Simulation summary

Calculations on Ni3AuC [Pm-3m] with r2SCAN meta-GGA yield a calculated band gap of 0.0 eV.